Relaxed structures from a DFT study of a neutral S atom on Ge's site in clean Ge(001)-2×1

They can include metastable forms and reference structures, such as a clean host or a free molecule. Learned potentials proposed many of the starting structures, and made any amorphous part.

A slab (Ge111H16S, net moment 1 μB), relaxed in r2SCAN+rVV10 with the first 32 atoms held:
128
Lattice="11.3144 0 0 0 11.3144 0 0 0 32.5" pbc="T T F"
H 3.415 0.586 6
H 9.072 0.586 6
H 5.071 2.242 6
H 10.728 2.242 6
H 0.586 3.415 6
H 6.244 3.415 6
H 2.242 5.071 6
H 7.899 5.071 6
H 3.415 6.244 6
H 9.072 6.244 6
H 5.071 7.899 6
H 10.728 7.899 6
H 0.586 9.072 6
H 6.244 9.072 6
H 2.242 10.728 6
H 7.899 10.728 6
Ge 4.243 1.414 7
Ge 9.9 1.414 7
Ge 1.414 4.243 7
Ge 7.072 4.243 7
Ge 4.243 7.072 7
Ge 9.9 7.072 7
Ge 1.414 9.9 7
Ge 7.072 9.9 7
Ge 0 0 8.414
Ge 5.657 0 8.414
Ge 2.829 2.829 8.414
Ge 8.486 2.829 8.414
Ge 0 5.657 8.414
Ge 5.657 5.657 8.414
Ge 2.829 8.486 8.414
Ge 8.486 8.486 8.414
Ge 1.415 1.414 9.819
Ge 7.072 1.414 9.824
Ge 4.244 4.242 9.823
Ge 9.903 4.241 9.819
Ge 1.415 7.07 9.824
Ge 7.069 7.074 9.819
Ge 4.243 9.9 9.818
Ge 9.9 9.899 9.824
Ge 8.486 0 11.238
Ge 0.005 2.828 11.23
Ge 5.654 2.825 11.237
Ge 2.83 5.656 11.237
Ge 8.485 5.656 11.222
Ge 5.657 8.491 11.231
Ge 11.313 8.483 11.238
Ge 2.827 11.312 11.228
Ge 4.237 1.407 12.648
Ge 9.909 1.414 12.644
Ge 1.419 4.235 12.649
Ge 7.075 4.245 12.638
Ge 4.244 7.079 12.644
Ge 9.892 7.062 12.642
Ge 1.417 9.902 12.645
Ge 7.065 9.903 12.652
Ge 8.491 2.833 14.049
Ge 5.668 5.665 14.05
Ge 0.009 0.005 14.061
Ge 2.83 2.814 14.071
Ge 11.305 5.648 14.053
Ge 2.831 8.489 14.06
Ge 8.482 8.477 14.055
Ge 5.641 11.313 14.074
Ge 1.404 7.067 15.449
Ge 9.9 9.895 15.448
Ge 1.417 1.408 15.501
Ge 7.089 1.415 15.464
Ge 9.91 4.218 15.485
Ge 4.242 4.268 15.458
Ge 7.057 7.079 15.489
Ge 4.235 9.893 15.501
Ge 5.598 2.78 16.852
Ge 11.312 2.816 16.926
Ge 2.802 5.648 16.861
Ge 8.541 5.702 16.867
Ge 5.649 8.48 16.926
Ge 11.306 8.478 16.85
Ge 2.823 11.304 16.925
Ge 8.476 11.288 16.86
Ge 4.246 1.413 18.35
Ge 9.864 1.37 18.29
S 6.997 4.177 18.307
Ge 1.424 4.253 18.315
Ge 4.204 7.034 18.292
Ge 9.931 7.097 18.33
Ge 1.378 9.865 18.31
Ge 7.083 9.909 18.313
Ge 5.689 0.013 19.741
Ge 2.815 2.826 19.736
Ge 0.044 5.692 19.735
Ge 2.792 8.445 19.732
Ge 8.494 8.497 19.726
Ge 11.242 11.247 19.735
Ge 8.477 2.746 19.772
Ge 5.537 5.612 19.78
Ge 9.889 4.266 21.045
Ge 7.071 7.023 21.042
Ge 1.375 1.369 21.052
Ge 4.235 9.887 21.053
Ge 7.043 1.404 21.264
Ge 4.187 4.17 21.272
Ge 1.418 7.075 21.253
Ge 9.865 9.863 21.251
Ge 11.273 2.79 22.418
Ge 5.626 8.435 22.416
Ge 2.807 11.287 22.438
Ge 8.466 5.629 22.457
Ge 5.633 2.802 22.733
Ge 2.801 5.638 22.707
Ge 11.294 8.465 22.708
Ge 8.468 11.29 22.704
Ge 4.226 1.236 24.038
Ge 10.019 1.377 24.027
Ge 1.22 4.24 24.012
Ge 7.029 4.37 24.045
Ge 9.902 6.901 24.036
Ge 4.371 7.023 24.027
Ge 6.891 9.888 24.005
Ge 1.368 10.03 24.031
Ge 2.089 2.109 24.776
Ge 9.165 3.509 24.798
Ge 7.762 7.764 24.774
Ge 3.506 9.164 24.766
Ge 0.42 0.432 25.622
Ge 10.845 5.185 25.635
Ge 6.086 6.094 25.632
Ge 5.184 10.825 25.612

A slab (Ge111H16S), relaxed in r2SCAN+rVV10 with the first 32 atoms held:
128
Lattice="11.3144 0 0 0 11.3144 0 0 0 32.5" pbc="T T F"
H 3.415 0.586 6
H 9.072 0.586 6
H 5.071 2.242 6
H 10.728 2.242 6
H 0.586 3.415 6
H 6.244 3.415 6
H 2.242 5.071 6
H 7.899 5.071 6
H 3.415 6.244 6
H 9.072 6.244 6
H 5.071 7.899 6
H 10.728 7.899 6
H 0.586 9.072 6
H 6.244 9.072 6
H 2.242 10.728 6
H 7.899 10.728 6
Ge 4.243 1.414 7
Ge 9.9 1.414 7
Ge 1.414 4.243 7
Ge 7.072 4.243 7
Ge 4.243 7.072 7
Ge 9.9 7.072 7
Ge 1.414 9.9 7
Ge 7.072 9.9 7
Ge 0 0 8.414
Ge 5.657 0 8.414
Ge 2.829 2.829 8.414
Ge 8.486 2.829 8.414
Ge 0 5.657 8.414
Ge 5.657 5.657 8.414
Ge 2.829 8.486 8.414
Ge 8.486 8.486 8.414
Ge 1.414 1.414 9.819
Ge 7.072 1.414 9.823
Ge 4.242 4.244 9.824
Ge 9.903 4.241 9.819
Ge 1.415 7.071 9.825
Ge 7.07 7.074 9.818
Ge 4.242 9.9 9.819
Ge 9.899 9.901 9.825
Ge 8.485 0.003 11.238
Ge 0.004 2.828 11.23
Ge 5.654 2.826 11.237
Ge 2.83 5.658 11.239
Ge 8.486 5.657 11.223
Ge 5.656 8.488 11.229
Ge 11.313 8.484 11.238
Ge 2.827 11.313 11.227
Ge 4.236 1.408 12.648
Ge 9.907 1.418 12.646
Ge 1.416 4.237 12.65
Ge 7.075 4.247 12.638
Ge 4.246 7.078 12.646
Ge 9.892 7.064 12.644
Ge 1.417 9.903 12.646
Ge 7.064 9.902 12.646
Ge 0.004 0.004 14.06
Ge 2.825 2.813 14.071
Ge 8.494 2.842 14.053
Ge 5.666 5.661 14.053
Ge 11.307 5.653 14.057
Ge 2.836 8.495 14.06
Ge 8.477 8.477 14.054
Ge 5.644 11.312 14.068
Ge 1.413 7.072 15.447
Ge 9.895 9.892 15.447
Ge 1.409 1.408 15.5
Ge 7.092 1.413 15.455
Ge 9.905 4.234 15.495
Ge 4.243 4.256 15.462
Ge 7.054 7.078 15.49
Ge 4.239 9.902 15.502
Ge 11.31 8.481 16.846
Ge 5.602 2.762 16.851
Ge 11.311 2.824 16.924
Ge 2.809 5.649 16.859
Ge 8.536 5.717 16.888
Ge 5.649 8.484 16.925
Ge 2.819 11.309 16.924
Ge 8.478 11.294 16.859
Ge 4.241 1.417 18.343
Ge 9.861 1.384 18.291
S 7.01 4.176 18.314
Ge 1.427 4.259 18.311
Ge 4.208 7.034 18.291
Ge 9.935 7.111 18.328
Ge 1.379 9.866 18.305
Ge 7.085 9.915 18.312
Ge 2.848 2.864 19.736
Ge 0.02 5.675 19.725
Ge 2.765 8.418 19.733
Ge 8.53 8.539 19.731
Ge 5.658 11.307 19.731
Ge 11.276 11.284 19.73
Ge 8.442 2.725 19.783
Ge 5.591 5.65 19.779
Ge 1.406 1.414 21.048
Ge 9.859 4.254 21.041
Ge 7.107 7.071 21.045
Ge 4.201 9.867 21.049
Ge 6.996 1.369 21.268
Ge 4.24 4.215 21.262
Ge 1.384 7.043 21.252
Ge 9.909 9.912 21.252
Ge 11.269 2.805 22.412
Ge 5.625 8.453 22.415
Ge 2.806 11.302 22.435
Ge 8.466 5.647 22.46
Ge 5.634 2.81 22.736
Ge 2.816 5.646 22.7
Ge 11.299 8.473 22.707
Ge 8.471 11.299 22.701
Ge 4.068 1.403 24.039
Ge 9.857 1.552 24.023
Ge 1.413 4.065 24.003
Ge 7.206 4.208 24.044
Ge 9.738 7.083 24.039
Ge 4.212 7.199 24.024
Ge 7.077 9.714 24.008
Ge 1.549 9.863 24.028
Ge 0.68 0.684 24.77
Ge 10.602 4.94 24.772
Ge 6.344 6.345 24.798
Ge 4.944 10.58 24.774
Ge 2.344 2.36 25.616
Ge 8.93 3.264 25.633
Ge 8.02 8.026 25.637
Ge 3.266 8.913 25.621

A slab (Ge111H16S, net moment 1 μB), relaxed in r2SCAN+rVV10 with the first 32 atoms held:
128
Lattice="11.3144 0 0 0 11.3144 0 0 0 32.5" pbc="T T F"
H 3.415 0.586 6
H 9.072 0.586 6
H 5.071 2.242 6
H 10.728 2.242 6
H 0.586 3.415 6
H 6.244 3.415 6
H 2.242 5.071 6
H 7.899 5.071 6
H 3.415 6.244 6
H 9.072 6.244 6
H 5.071 7.899 6
H 10.728 7.899 6
H 0.586 9.072 6
H 6.244 9.072 6
H 2.242 10.728 6
H 7.899 10.728 6
Ge 4.243 1.414 7
Ge 9.9 1.414 7
Ge 1.414 4.243 7
Ge 7.072 4.243 7
Ge 4.243 7.072 7
Ge 9.9 7.072 7
Ge 1.414 9.9 7
Ge 7.072 9.9 7
Ge 0 0 8.414
Ge 5.657 0 8.414
Ge 2.829 2.829 8.414
Ge 8.486 2.829 8.414
Ge 0 5.657 8.414
Ge 5.657 5.657 8.414
Ge 2.829 8.486 8.414
Ge 8.486 8.486 8.414
Ge 1.415 1.414 9.819
Ge 7.071 1.414 9.823
Ge 4.243 4.243 9.824
Ge 9.903 4.24 9.819
Ge 1.414 7.07 9.824
Ge 7.07 7.074 9.819
Ge 4.243 9.9 9.819
Ge 9.9 9.9 9.824
Ge 8.485 0.001 11.237
Ge 0.007 2.828 11.231
Ge 5.654 2.825 11.237
Ge 2.829 5.656 11.238
Ge 8.485 5.655 11.222
Ge 5.657 8.49 11.23
Ge 11.313 8.483 11.238
Ge 2.827 11.312 11.228
Ge 4.237 1.407 12.648
Ge 9.909 1.415 12.644
Ge 7.075 4.245 12.639
Ge 4.244 7.078 12.644
Ge 9.892 7.062 12.642
Ge 1.417 9.902 12.646
Ge 7.065 9.903 12.648
Ge 1.419 4.235 12.653
Ge 8.495 2.838 14.05
Ge 5.663 5.661 14.05
Ge 0.004 0.001 14.06
Ge 5.644 -0.001 14.07
Ge 2.829 2.811 14.075
Ge 11.306 5.652 14.055
Ge 2.835 8.494 14.061
Ge 8.478 8.476 14.052
Ge 1.409 7.07 15.447
Ge 9.897 9.889 15.449
Ge 1.41 1.405 15.501
Ge 7.097 1.412 15.458
Ge 9.909 4.226 15.489
Ge 4.245 4.26 15.465
Ge 7.049 7.08 15.484
Ge 4.239 9.9 15.501
Ge 5.609 2.768 16.853
Ge 11.31 2.818 16.926
Ge 2.803 5.646 16.86
Ge 8.533 5.712 16.866
Ge 5.646 8.481 16.926
Ge 11.308 8.476 16.85
Ge 2.82 11.306 16.925
Ge 8.477 11.287 16.861
Ge 9.863 1.373 18.292
S 7.007 4.164 18.309
Ge 1.425 4.252 18.314
Ge 4.2 7.034 18.29
Ge 9.928 7.101 18.329
Ge 1.38 9.862 18.31
Ge 7.082 9.908 18.314
Ge 4.242 1.415 18.35
Ge 2.842 2.858 19.741
Ge 0.012 5.664 19.726
Ge 2.762 8.412 19.736
Ge 8.522 8.528 19.734
Ge 5.656 11.298 19.735
Ge 11.274 11.276 19.732
Ge 8.441 2.706 19.781
Ge 5.575 5.645 19.771
Ge 9.852 4.24 21.041
Ge 7.095 7.058 21.044
Ge 1.401 1.405 21.054
Ge 4.198 9.86 21.052
Ge 6.998 1.356 21.272
Ge 4.232 4.213 21.264
Ge 1.377 7.035 21.251
Ge 9.903 9.902 21.252
Ge 11.263 2.795 22.416
Ge 5.619 8.443 22.417
Ge 2.802 11.291 22.438
Ge 8.458 5.635 22.458
Ge 5.63 2.803 22.733
Ge 2.804 5.638 22.704
Ge 11.293 8.464 22.708
Ge 8.466 11.284 22.707
Ge 4.065 1.396 24.038
Ge 9.852 1.54 24.027
Ge 1.402 4.06 24.005
Ge 7.199 4.198 24.045
Ge 9.73 7.072 24.036
Ge 4.206 7.189 24.026
Ge 7.068 9.704 24.011
Ge 1.544 9.852 24.031
Ge 0.678 0.675 24.766
Ge 10.592 4.931 24.774
Ge 6.338 6.334 24.797
Ge 4.937 10.573 24.775
Ge 2.339 2.353 25.612
Ge 8.922 3.255 25.633
Ge 8.013 8.015 25.634
Ge 3.261 8.904 25.622

A slab (Ge111H16S), relaxed in r2SCAN+rVV10 with the first 32 atoms held:
128
Lattice="11.3144 0 0 0 11.3144 0 0 0 32.5" pbc="T T F"
H 3.415 0.586 6
H 9.072 0.586 6
H 5.071 2.242 6
H 10.728 2.242 6
H 0.586 3.415 6
H 6.244 3.415 6
H 2.242 5.071 6
H 7.899 5.071 6
H 3.415 6.244 6
H 9.072 6.244 6
H 5.071 7.899 6
H 10.728 7.899 6
H 0.586 9.072 6
H 6.244 9.072 6
H 2.242 10.728 6
H 7.899 10.728 6
Ge 4.243 1.414 7
Ge 9.9 1.414 7
Ge 1.414 4.243 7
Ge 7.072 4.243 7
Ge 4.243 7.072 7
Ge 9.9 7.072 7
Ge 1.414 9.9 7
Ge 7.072 9.9 7
Ge 0 0 8.414
Ge 5.657 0 8.414
Ge 2.829 2.829 8.414
Ge 8.486 2.829 8.414
Ge 0 5.657 8.414
Ge 5.657 5.657 8.414
Ge 2.829 8.486 8.414
Ge 8.486 8.486 8.414
Ge 1.414 1.414 9.82
Ge 7.077 1.415 9.826
Ge 4.243 4.243 9.817
Ge 9.895 4.242 9.823
Ge 1.415 7.077 9.826
Ge 7.071 7.071 9.812
Ge 4.242 9.895 9.823
Ge 9.901 9.901 9.829
Ge 8.49 0.006 11.245
Ge 5.634 2.818 11.233
Ge 11.309 2.828 11.228
Ge 2.818 5.634 11.233
Ge 8.489 5.681 11.232
Ge 0.006 8.49 11.245
Ge 5.681 8.488 11.232
Ge 2.828 11.309 11.228
Ge 7.107 4.203 12.607
Ge 4.202 7.107 12.607
Ge 4.237 1.396 12.652
Ge 9.904 1.429 12.654
Ge 1.396 4.238 12.651
Ge 9.907 7.074 12.658
Ge 1.429 9.904 12.654
Ge 7.074 9.906 12.658
Ge 2.819 2.819 14.044
S 5.658 5.659 14.017
Ge 0.024 0.023 14.074
Ge 8.498 2.84 14.099
Ge 11.309 5.653 14.072
Ge 2.84 8.498 14.099
Ge 8.504 8.504 14.06
Ge 5.653 11.308 14.072
Ge 1.429 1.429 15.518
Ge 7.076 1.406 15.468
Ge 4.207 4.207 15.475
Ge 9.912 4.254 15.521
Ge 1.406 7.076 15.468
Ge 4.254 9.912 15.521
Ge 9.918 9.918 15.465
Ge 7.148 7.149 15.562
Ge 2.842 0.018 16.942
Ge 8.505 0.009 16.873
Ge 0.018 2.842 16.942
Ge 5.688 2.847 16.865
Ge 2.847 5.688 16.865
Ge 0.009 8.505 16.873
Ge 8.509 5.667 16.954
Ge 5.666 8.509 16.954
Ge 9.891 1.404 18.321
Ge 4.28 1.463 18.318
Ge 7.06 4.238 18.33
Ge 1.463 4.28 18.318
Ge 4.238 7.06 18.33
Ge 9.946 7.118 18.331
Ge 1.404 9.891 18.321
Ge 7.118 9.946 18.331
Ge 5.733 0.084 19.741
Ge 8.486 2.826 19.736
Ge 2.868 2.868 19.738
Ge 5.619 5.619 19.748
Ge 0.084 5.733 19.741
Ge 2.826 8.486 19.736
Ge 8.522 8.522 19.742
Ge 11.278 11.278 19.739
Ge 1.413 1.413 21.046
Ge 9.942 4.282 21.041
Ge 4.282 9.943 21.041
Ge 7.069 7.069 21.051
Ge 7.114 1.461 21.265
Ge 4.238 4.238 21.265
Ge 1.461 7.114 21.265
Ge 9.898 9.898 21.26
Ge 2.847 0.019 22.431
Ge 0.019 2.847 22.431
Ge 8.508 5.675 22.433
Ge 5.675 8.508 22.433
Ge 8.506 0.021 22.713
Ge 5.679 2.85 22.72
Ge 2.85 5.679 22.719
Ge 0.021 8.506 22.713
Ge 4.282 1.278 24.03
Ge 10.077 1.412 24.033
Ge 1.278 4.282 24.03
Ge 7.071 4.42 24.038
Ge 9.941 6.938 24.028
Ge 4.42 7.071 24.038
Ge 6.938 9.941 24.028
Ge 1.412 10.077 24.033
Ge 2.146 2.146 24.798
Ge 9.208 3.551 24.794
Ge 7.809 7.809 24.802
Ge 3.551 9.208 24.794
Ge 0.469 0.469 25.64
Ge 10.886 5.23 25.634
Ge 6.133 6.132 25.642
Ge 5.23 10.886 25.634

A slab (Ge111H16S), relaxed in r2SCAN+rVV10 with the first 32 atoms held:
128
Lattice="11.3144 0 0 0 11.3144 0 0 0 32.5" pbc="T T F"
H 3.415 0.586 6
H 9.072 0.586 6
H 5.071 2.242 6
H 10.728 2.242 6
H 0.586 3.415 6
H 6.244 3.415 6
H 2.242 5.071 6
H 7.899 5.071 6
H 3.415 6.244 6
H 9.072 6.244 6
H 5.071 7.899 6
H 10.728 7.899 6
H 0.586 9.072 6
H 6.244 9.072 6
H 2.242 10.728 6
H 7.899 10.728 6
Ge 4.243 1.414 7
Ge 9.9 1.414 7
Ge 1.414 4.243 7
Ge 7.072 4.243 7
Ge 4.243 7.072 7
Ge 9.9 7.072 7
Ge 1.414 9.9 7
Ge 7.072 9.9 7
Ge 0 0 8.414
Ge 5.657 0 8.414
Ge 2.829 2.829 8.414
Ge 8.486 2.829 8.414
Ge 0 5.657 8.414
Ge 5.657 5.657 8.414
Ge 2.829 8.486 8.414
Ge 8.486 8.486 8.414
Ge 1.414 1.414 9.82
Ge 7.075 1.417 9.827
Ge 4.243 4.243 9.819
Ge 9.896 4.24 9.822
Ge 1.417 7.075 9.827
Ge 7.071 7.071 9.812
Ge 4.24 9.896 9.822
Ge 9.901 9.901 9.828
Ge 8.489 0.006 11.243
Ge 5.636 2.821 11.238
Ge 11.309 2.826 11.228
Ge 2.821 5.636 11.238
Ge 8.489 5.678 11.229
Ge 0.006 8.489 11.243
Ge 5.678 8.489 11.229
Ge 2.826 11.309 11.228
Ge 7.114 4.205 12.612
Ge 4.204 7.114 12.612
Ge 4.236 1.396 12.652
Ge 9.903 1.425 12.652
Ge 1.396 4.236 12.652
Ge 9.907 7.07 12.653
Ge 1.425 9.903 12.653
Ge 7.07 9.907 12.654
Ge 2.809 2.808 14.047
S 5.657 5.657 14.036
Ge 0.009 0.009 14.073
Ge 8.503 2.84 14.098
Ge 11.311 5.655 14.071
Ge 2.84 8.504 14.098
Ge 8.492 8.492 14.051
Ge 5.655 11.312 14.071
Ge 1.415 1.415 15.515
Ge 7.078 1.41 15.467
Ge 4.193 4.193 15.486
Ge 9.916 4.253 15.519
Ge 1.41 7.078 15.467
Ge 4.253 9.917 15.519
Ge 9.902 9.902 15.465
Ge 7.133 7.133 15.55
Ge 2.832 0.011 16.941
Ge 8.495 0.002 16.872
Ge 0.01 2.832 16.941
Ge 5.678 2.835 16.869
Ge 2.835 5.679 16.869
Ge 8.497 5.653 16.947
Ge 0.002 8.496 16.872
Ge 5.653 8.497 16.947
Ge 9.881 1.395 18.321
Ge 4.269 1.452 18.32
Ge 7.051 4.227 18.33
Ge 1.452 4.269 18.32
Ge 4.227 7.051 18.33
Ge 9.932 7.109 18.325
Ge 1.395 9.881 18.321
Ge 7.109 9.931 18.325
Ge 5.685 0.032 19.735
Ge 8.442 2.781 19.74
Ge 2.891 2.891 19.742
Ge 5.642 5.642 19.745
Ge 0.032 5.685 19.735
Ge 2.781 8.442 19.74
Ge 8.545 8.545 19.743
Ge 11.3 11.3 19.736
Ge 1.44 1.44 21.046
Ge 9.891 4.231 21.045
Ge 4.231 9.891 21.045
Ge 7.097 7.098 21.051
Ge 7.058 1.402 21.258
Ge 4.269 4.269 21.264
Ge 1.402 7.058 21.258
Ge 9.928 9.928 21.26
Ge 2.833 0.005 22.433
Ge 0.005 2.833 22.433
Ge 8.491 5.66 22.432
Ge 5.66 8.491 22.432
Ge 8.49 0.007 22.712
Ge 5.665 2.833 22.716
Ge 2.833 5.664 22.716
Ge 0.007 8.49 22.712
Ge 4.092 1.44 24.031
Ge 9.885 1.573 24.031
Ge 1.441 4.091 24.031
Ge 7.232 4.231 24.033
Ge 9.752 7.097 24.029
Ge 4.231 7.232 24.033
Ge 7.097 9.751 24.029
Ge 1.574 9.885 24.031
Ge 0.707 0.706 24.797
Ge 10.619 4.961 24.793
Ge 6.368 6.368 24.798
Ge 4.961 10.619 24.794
Ge 2.384 2.384 25.638
Ge 8.941 3.283 25.635
Ge 8.046 8.045 25.637
Ge 3.284 8.94 25.635

A slab (Ge111H16S, net moment 1 μB), relaxed in r2SCAN+rVV10 with the first 32 atoms held:
128
Lattice="11.3144 0 0 0 11.3144 0 0 0 32.5" pbc="T T F"
H 3.415 0.586 6
H 9.072 0.586 6
H 5.071 2.242 6
H 10.728 2.242 6
H 0.586 3.415 6
H 6.244 3.415 6
H 2.242 5.071 6
H 7.899 5.071 6
H 3.415 6.244 6
H 9.072 6.244 6
H 5.071 7.899 6
H 10.728 7.899 6
H 0.586 9.072 6
H 6.244 9.072 6
H 2.242 10.728 6
H 7.899 10.728 6
Ge 4.243 1.414 7
Ge 9.9 1.414 7
Ge 1.414 4.243 7
Ge 7.072 4.243 7
Ge 4.243 7.072 7
Ge 9.9 7.072 7
Ge 1.414 9.9 7
Ge 7.072 9.9 7
Ge 0 0 8.414
Ge 5.657 0 8.414
Ge 2.829 2.829 8.414
Ge 8.486 2.829 8.414
Ge 0 5.657 8.414
Ge 5.657 5.657 8.414
Ge 2.829 8.486 8.414
Ge 8.486 8.486 8.414
Ge 1.415 1.415 9.819
Ge 7.076 1.415 9.826
Ge 4.245 4.244 9.821
Ge 9.897 4.24 9.821
Ge 1.415 7.076 9.826
Ge 7.071 7.07 9.815
Ge 4.241 9.896 9.821
Ge 9.901 9.9 9.826
Ge 8.489 0.003 11.242
Ge 5.643 2.822 11.239
Ge 11.312 2.828 11.227
Ge 2.822 5.642 11.239
Ge 8.488 5.672 11.231
Ge 0.004 8.489 11.242
Ge 5.673 8.487 11.231
Ge 2.828 11.311 11.227
Ge 4.24 1.398 12.65
Ge 9.908 1.422 12.648
Ge 7.125 4.192 12.624
Ge 4.192 7.124 12.623
Ge 1.423 9.906 12.648
Ge 1.399 4.238 12.65
Ge 9.905 7.068 12.652
Ge 7.069 9.904 12.652
Ge 2.819 2.817 14.045
Ge 0.012 0.011 14.067
Ge 8.513 2.83 14.094
S 5.659 5.66 14.053
Ge 11.313 5.655 14.07
Ge 2.832 8.513 14.095
Ge 8.487 8.486 14.052
Ge 5.657 11.311 14.069
Ge 1.42 1.418 15.513
Ge 7.083 1.407 15.465
Ge 4.207 4.206 15.496
Ge 9.92 4.248 15.514
Ge 1.408 7.083 15.465
Ge 4.251 9.919 15.515
Ge 9.904 9.902 15.465
Ge 7.126 7.125 15.563
Ge 2.833 0.011 16.939
Ge 8.498 0.001 16.872
Ge 0.013 2.831 16.94
Ge 5.691 2.836 16.869
Ge 8.5 5.642 16.947
Ge 2.836 5.69 16.869
Ge 0.002 8.498 16.873
Ge 5.644 8.498 16.947
Ge 9.885 1.395 18.322
Ge 4.27 1.455 18.315
Ge 7.057 4.224 18.337
Ge 1.457 4.269 18.315
Ge 4.226 7.055 18.337
Ge 9.93 7.109 18.321
Ge 1.397 9.884 18.322
Ge 7.111 9.928 18.321
Ge 5.686 0.032 19.729
Ge 8.448 2.78 19.744
Ge 2.891 2.89 19.741
Ge 5.645 5.644 19.746
Ge 0.033 5.685 19.729
Ge 2.782 8.447 19.745
Ge 8.544 8.542 19.742
Ge 11.302 11.302 19.738
Ge 1.441 1.44 21.049
Ge 9.897 4.233 21.047
Ge 4.234 9.897 21.047
Ge 7.098 7.097 21.055
Ge 7.06 1.399 21.256
Ge 4.27 4.269 21.261
Ge 1.4 7.059 21.256
Ge 9.928 9.927 21.256
Ge 2.837 0.009 22.435
Ge 0.009 2.836 22.435
Ge 8.496 5.662 22.433
Ge 5.663 8.496 22.433
Ge 8.493 0.006 22.71
Ge 5.666 2.834 22.711
Ge 2.835 5.665 22.712
Ge 0.008 8.492 22.71
Ge 4.097 1.442 24.031
Ge 9.888 1.574 24.028
Ge 1.444 4.095 24.031
Ge 7.234 4.229 24.028
Ge 9.756 7.098 24.029
Ge 4.23 7.233 24.028
Ge 7.1 9.755 24.029
Ge 1.576 9.887 24.028
Ge 0.71 0.709 24.786
Ge 10.621 4.961 24.785
Ge 6.368 6.367 24.781
Ge 4.963 10.62 24.786
Ge 2.386 2.384 25.635
Ge 8.943 3.284 25.631
Ge 8.043 8.041 25.63
Ge 3.286 8.942 25.631

A slab (Ge111H16S), relaxed in r2SCAN+rVV10 with the first 32 atoms held:
128
Lattice="11.3144 0 0 0 11.3144 0 0 0 32.5" pbc="T T F"
H 3.415 0.586 6
H 9.072 0.586 6
H 5.071 2.242 6
H 10.728 2.242 6
H 0.586 3.415 6
H 6.244 3.415 6
H 2.242 5.071 6
H 7.899 5.071 6
H 3.415 6.244 6
H 9.072 6.244 6
H 5.071 7.899 6
H 10.728 7.899 6
H 0.586 9.072 6
H 6.244 9.072 6
H 2.242 10.728 6
H 7.899 10.728 6
Ge 4.243 1.414 7
Ge 9.9 1.414 7
Ge 1.414 4.243 7
Ge 7.072 4.243 7
Ge 4.243 7.072 7
Ge 9.9 7.072 7
Ge 1.414 9.9 7
Ge 7.072 9.9 7
Ge 0 0 8.414
Ge 5.657 0 8.414
Ge 2.829 2.829 8.414
Ge 8.486 2.829 8.414
Ge 0 5.657 8.414
Ge 5.657 5.657 8.414
Ge 2.829 8.486 8.414
Ge 8.486 8.486 8.414
Ge 1.415 1.414 9.818
Ge 7.072 1.415 9.825
Ge 4.243 4.243 9.825
Ge 9.9 4.243 9.818
Ge 1.414 7.072 9.825
Ge 7.072 7.071 9.818
Ge 4.243 9.9 9.818
Ge 9.901 9.9 9.824
Ge 2.829 0.001 11.226
Ge 8.487 0 11.237
Ge 0 2.828 11.225
Ge 5.658 2.829 11.238
Ge 2.829 5.658 11.238
Ge 8.485 5.657 11.227
Ge 0 8.486 11.239
Ge 5.657 8.486 11.225
Ge 4.239 1.41 12.644
Ge 9.907 1.419 12.644
Ge 1.409 4.238 12.643
Ge 7.076 4.248 12.648
Ge 4.249 7.078 12.644
Ge 9.894 7.066 12.644
Ge 1.42 9.906 12.645
Ge 7.067 9.895 12.642
Ge 0.006 0.006 14.058
Ge 2.819 2.82 14.056
Ge 8.497 2.835 14.058
Ge 5.661 5.665 14.06
Ge 11.308 5.65 14.055
Ge 2.839 8.496 14.057
Ge 8.476 8.477 14.055
Ge 5.653 11.308 14.055
Ge 7.076 1.412 15.447
Ge 4.236 4.244 15.449
Ge 1.415 7.074 15.443
Ge 9.898 9.896 15.446
Ge 1.415 1.413 15.493
Ge 9.903 4.244 15.492
Ge 7.07 7.071 15.494
Ge 4.247 9.905 15.492
Ge 5.656 2.827 16.844
Ge 0.001 8.484 16.848
Ge 2.83 0.001 16.918
Ge 0.005 2.83 16.916
Ge 2.82 5.661 16.853
Ge 8.489 5.659 16.914
Ge 5.656 8.488 16.917
Ge 8.488 11.309 16.854
Ge 4.268 1.445 18.297
Ge 9.888 1.383 18.294
Ge 7.042 4.221 18.286
Ge 1.433 4.272 18.305
Ge 4.206 7.06 18.294
Ge 9.931 7.09 18.297
Ge 1.394 9.872 18.295
Ge 7.099 9.918 18.305
Ge 5.671 0.019 19.71
Ge 8.444 2.786 19.687
Ge 2.871 2.874 19.714
Ge 5.618 5.633 19.69
Ge 0.025 5.69 19.731
Ge 2.773 8.443 19.726
Ge 8.542 8.518 19.717
Ge 11.301 11.282 19.714
Ge 1.428 1.429 21.029
Ge 9.9 4.195 21.025
Ge 7.042 7.096 21.01
Ge 4.229 9.888 21.037
Ge 7.101 1.376 21.198
Ge 4.208 4.313 21.221
Ge 9.928 9.898 21.227
Ge 1.41 7.053 21.255
Ge 2.849 0.028 22.425
Ge 0.033 2.842 22.433
Ge 8.527 5.708 22.35
Ge 5.62 8.461 22.426
Ge 5.614 2.795 22.566
Ge 8.53 0.002 22.675
Ge 0.004 8.485 22.703
Ge 2.833 5.698 22.756
S 7.145 4.343 23.734
Ge 9.875 1.594 24.012
Ge 1.391 4.126 24.018
Ge 9.808 6.986 24.038
Ge 7.066 9.797 23.965
Ge 1.593 9.884 24.046
Ge 4.103 1.48 24.073
Ge 4.374 7.138 24.056
Ge 0.716 0.739 24.803
Ge 4.937 10.612 24.795
Ge 10.684 4.989 25.141
Ge 7.811 7.804 25.224
Ge 8.725 3.343 25.476
Ge 6.085 5.886 25.466
Ge 2.374 2.453 25.62
Ge 3.322 8.879 25.601
